Crystal  Space group  Case  Functional  Remark  Result
the reaction IrCl(CO)3* → IrCl(CO)2* + CO* on Ir(111) precovered with 11.6 Al per nm²  -  1.03 nm² cell  rev-vdW-DF2  this method missed its lab check on clean surfaces' barriers; the search may have missed a lower arrangement of the layer; the path may rise further; only an estimate, as no saddle converged; further bonds break past the saddle  energy of the activated complex relative to the reactant in the gas phase 0.08 eV
amorphous multicomponent oxide with In, Ga and Zn cations in a mole ratio of 3:2:1  -  O atom (bonded to 2 In and 1 Ga; 2.18 Å from the defect) at interstitial H (charge -1; as a hydroxyl; nearest metals Ga at 2.5 Å, In at 2.6 Å, Zn at 2.6 Å, Zn at 3.0 Å and In at 3.1 Å)  r2SCAN meta-GGA  such values missed their lab check; a learned potential made the glass; it may ionize in a larger cell; metals trap two of the electrons, and in HSE06 such forms are almost never as stable as charge +1; includes a lasting rearrangement of the glass  ¹⁷O quadrupole coupling constant (C_Q) 4.79 MHz; asymmetry η<sub>Q</sub> of the quadrupole coupling tensor 0.27
WC  P-6m2  Sn on C's site, rich limits set by the pure elements or spontaneous vacancies, ignoring other compounds  PBEsol on r2SCAN geometries  not checked against measurements  Sn impurity formation energy in the W-rich limit, referenced to bulk Sn 9.18 eV; Sn impurity formation energy in the C-rich limit, referenced to bulk Sn 9.67 eV
InGaAs<sub>2</sub>  -  recoiling Ga atom, CuAu ordering of the zinc blende lattice, 4-fold coordinated by As, 144-atom cell, 0 K, [-0.75 1 0.93] recoil 65° away from the closest bond, line 2.0 Å from the In atom 3.6 Å ahead, one 8.29 eV event  r2SCAN molecular dynamics  -  closest approach between any gallium atom and any indium atom in the cell 2.52 Å; minimum In–In distance reached in the cell 3.53 Å
Zr<sub>2</sub>Al<sub>2</sub>O<sub>7</sub> (amorphous)  -  reaction Zr-O + H2 → Zr-H + H-O of one molecule with one Zr-O bond, one representative 2.17 Å bond, the attacked zirconium having 7 O neighbours and the leaving O having 1 Al and 2 Zr neighbours at 97° and 107° from the bond, at the transition state  r2SCAN+rVV10  a learned potential made the glass; other bonds change too; the attacked bond doesn't fully break  Zr–O distance (attacked atom to leaving atom) 2.43 Å; Zr···H separation of the attacked centre and the guest molecule's attacking atom 2.06 Å; H···H distance (attacking atom of the molecule to transferred atom) 1.22 Å; separation between the departing oxygen and the hydrogen being transferred 1.06 Å
H-covered Si(001)-2×1  -  reaction GeH3SiH3(g) + H* → GeH3* + SiH4(g) (exchange with a surface group; the molecule's Ge atom gives one of its own H atoms to the leaving group, and takes the surface's) at a surface Ge atom next to Si, 2.36 nm² cell  transition-state theory on r2SCAN+rVV10  not checked against measurements  base-10 logarithm of the forward reaction rate (s⁻¹ per vacant site) for the gaseous reactant at 1 Torr and 400 °C -6.3; base-10 logarithm of the forward reaction rate (s⁻¹ per vacant site) for the gaseous reactant at 1 Torr and 600 °C -4.1; base-10 logarithm of the forward reaction rate (s⁻¹ per vacant site) for the gaseous reactant at 1 Torr and 800 °C -2.7; base-10 logarithm of the forward reaction rate (s⁻¹ per vacant site) for the gaseous reactant at 1 Torr and 1000 °C -1.7; log10 of the rate constant (s⁻¹) for reaction from the adsorbed state at 400 °C 2.4; log10 of the rate constant (s⁻¹) for reaction from the adsorbed state at 600 °C 5.0
the aqueous cleavage of the Ti-O bond of Ti(OH)3-OTi(OH)3 (a cluster model of TiO2) by F⁻  -  3 further explicit waters, etchant at 1 mol/L, a path on which the metal first binds the new group  LC-ωPBE-D3(BJ)/SMD//B3LYP-D4  this method missed its lab check; includes the metal's uptake of water; the metal may hold too few waters; forms with a further bridge, which can be much lower, were left out  ΔG<sub>TS1</sub> relative to the sum of the isolated reactants (Ti–F bond making, T = 25 °C) 24.2 kJ/mol; G<sub>rel</sub> of the product complex (25 °C, reference: infinitely separated reactants) 14.4 kJ/mol
short-circuited Ir(110)/HfO<sub>2</sub>(001)/Ir(110) capacitor with a monoclinic (P21/c) film  -  8 cation planes, same lattice as the polar phase, twofold axis a lying along the polar phase's long axis, fcc Ir electrodes strained onto the film, abrupt monodomain  r2SCAN+rVV10  not checked against measurements  total energy referenced to the corresponding polar-phase capacitor -32 meV per formula unit; interface-and-field contribution to the energy relative to the polar capacitor 0.07 J/m²
TiTaN<sub>2</sub>  I4<sub>1</sub>/amd  Sb<sub>Ti</sub>, atomically ordered alloy  r2SCAN meta-GGA  not checked against measurements  Sb impurity formation energy, referenced to bulk Sb and bulk Ti 8.18 eV
GaN (gallium mononitride)  -  B<sub>Ga</sub>–Li<sub>Ga</sub> complex, net magnetization 0 μB (q = 0), 1 μB (q = -1)  HSE06 hybrid DFT  the same atoms are lower as another defect  generalized coordinate change ΔQ, charge states 0/-1 4.74 amu^½ Å; largest atom displacement on changing charge state, 0/-1 0.64 Å
hydroxylated rutile SnO2(110), with 4.7 terminal OH and 4.7 bridging OH per nm²  -  surface O atom (bonded to H and Sn, and to Ga of the adsorbate; level with the adsorbate-free surface's top heavy atom; one of 2 alike) beside the adsorbed product of the step O-H* + O-GaMe2* → (O)2GaMe* + CH4 (earlier: GaMe3 binds at O-H and loses Me as CH4), coverage 0.78 per nm²  PBEsol ΔSCF on r2SCAN+rVV10 geometries  its lab check passed, but had no case like this; the product may have lower forms  O 1s BE (vs. E<sub>vac</sub> of the adsorbate-free surface, one-point calibration to experiment) 537.27 eV; O 1s CLS relative to the substrate component 1.33 eV
MoBr<sub>4</sub> on O/Mo(110) at an O precoverage of 10.7 atoms/nm²  -  cell cross-section 1.12 nm^2  r2SCAN+rVV10//rev-vdW-DF2  the same calculation in rev-vdW-DF2 missed its lab check on clean surfaces; a bond is so stretched that an adsorbate may be little more than its pieces; the layer rearranges into a higher form than its reference, and a lower one may exist; it may split as it lands; an adsorbed state may be short-lived; the layer has a lower arrangement that the search missed  E<sub>ads</sub> − E<sub>ads</sub>(clean surface), positive if weaker 3.36 eV
zinc-blende GaAs  F-43m  Ir on Ga's site, charge +1, spin 1/2, about C3v symmetry, nucleus: As with 4 Ga at 2.45 to 2.46 Å, 6.14 Å from the atom with the most spin, mean of 3 alike  DD-PBE0 on HSE06 geometries  sensitive to the k-mesh  C<sub>Q</sub>(⁷⁵As) 14.2 MHz; N↑ − N↓ in the atom's Voronoi cell 0.016 electrons
the reaction Si2Cl6* → SiCl2SiCl3* + Cl* on Ni/Si-terminated NiSi(111) precovered with 1.9 (EtCp) per nm²  -  1.54 nm² cell  harmonic transition-state theory on RPBE//rev-vdW-DF2  the barrier may be too low, as DFT didn't follow the whole path; may be too fast, as any rise to the separated fragments isn't counted  decadic logarithm of the reactive sticking coefficient at 300 °C in the absence of blocking by the layer -14.1
interstitial P in amorphous Ta<sub>40</sub>W<sub>35</sub>Si<sub>25</sub>  -  starting positions at the largest voids, after relaxation, mean over sites  PBEsol on r2SCAN geometries  not checked against measurements; a learned potential made the glass; the glass settled further at some sites  heat of solution relative to bulk P -0.82 eV
elementary step Rh(CH<sub>2</sub>CHCH<sub>2</sub>)<sub>3</sub>* → Rh(CH<sub>2</sub>CHCH<sub>2</sub>)<sub>2</sub>(CH<sub>2</sub>CHCH)* + H* on CO-covered Rh(211) with 7.3 preadsorbed CO per nm²  -  cell cross-section 1.78 nm^2  rev-vdW-DF2  this method missed its lab check on clean surfaces' barriers; the barrier may be too high, as the path starts above the reactants' lowest state; any barrier to entering the layer is left out  energy of the activated complex relative to the reactant in the gas phase -1.69 eV